First-principles data

DFT (PBEsol) predicts that Rh4CoSi2 [R-3m] has a shear sound speed (polycrystalline) of 3.079 km/s and an elastic Debye temperature θD of 434.4 K. MACE-MPA-0 (machine-learned potential) gives LaSnSbO₆ [P3̄1c, no. 163] a shear sound speed (polycrystalline) of 2.991 km/s and an elastic Debye temperature θD of 407.4 K. DFT (PBEsol) gives ScAg₂InS₄ [P2/m, no. 10] a shear sound speed (polycrystalline) of 1.523 km/s and an elastic Debye temperature θD of 180.7 K. DFT (r2SCAN) predicts that BaGd2Se3 [P-3m1] (remark: not the ground state) has a shear sound speed (polycrystalline) of 2.186 km/s and an elastic Debye temperature θD of 239.1 K. SevenNet-l3i5 (machine-learned potential) predicts that TiPtO₄ [Imm2, no. 44] has a shear sound speed (polycrystalline) of 3.091 km/s and an elastic Debye temperature θD of 463.1 K. DFT (PBEsol) predicts that CdSbTe2Cl [C2/m] has a shear sound speed (polycrystalline) of 1.484 km/s and an elastic Debye temperature θD of 158.4 K. DFT (r2SCAN) gives NiPbH6 [R-3m] a shear sound speed (polycrystalline) of 2.067 km/s and an elastic Debye temperature θD of 327.5 K. DFT (PBEsol) predicts that CoAu₄Ni₂Cu [P4mm, no. 99] has a shear sound speed (polycrystalline) of 1.759 km/s and an elastic Debye temperature θD of 246.3 K. DFT (PBEsol) predicts that Mn3ZnC2 [P63/mmc] (spins ferromagnetic) has a shear sound speed (polycrystalline) of 3.778 km/s and an elastic Debye temperature θD of 583.3 K. SevenNet-0+D3(BJ) (machine-learned potential) predicts that Ga₄Al₃As₇ [P1, no. 1] has a shear sound speed (polycrystalline) of 2.548 km/s and an elastic Debye temperature θD of 299.0 K. DFT (PBEsol) gives UNi₆Ge₆ [P6/mmm, no. 191] a shear sound speed (polycrystalline) of 2.372 km/s and an elastic Debye temperature θD of 332.6 K. PET-OMAD-S (machine-learned potential) gives MgHfZnCd [Cm] a shear sound speed (polycrystalline) of 2.206 km/s and an elastic Debye temperature θD of 275.7 K. DFT (PBEsol) predicts that CsKCa2As2 [P4mm] has a shear sound speed (polycrystalline) of 1.676 km/s and an elastic Debye temperature θD of 171.9 K. DFT (PBEsol) predicts that CoPtCu₃Al₃ [P4mm, no. 99] (on the lattice of CoPtNi3Al3) has a shear sound speed (polycrystalline) of 2.737 km/s and an elastic Debye temperature θD of 402.4 K. DFT (PBEsol) predicts that Rb₄BeAsP [Cm, no. 8] has a shear sound speed (polycrystalline) of 1.572 km/s and an elastic Debye temperature θD of 158.2 K. PET-OMat-S (machine-learned potential) gives Ti₆PdSn [P3, no. 143] a shear sound speed (polycrystalline) of 2.956 km/s and an elastic Debye temperature θD of 381.8 K.